{"formula": "C interstitial near the SiO2/4H-SiC(1-100) interface", "case": "1.1 Å into the amorphous SiO2 from interface 1, bonded to 1 C + 1 O at charge +2, bonded to 1 O + 2 Si at charge -2", "xc": "HISS", "remark": "one site in one model; includes a wider rearrangement of the stack; the defect moves or rebonds away from this site; the same calculation in HSE06 missed its lab check", "transition level above valence band of 4H-SiC (+2/+1) [eV]": 1.32}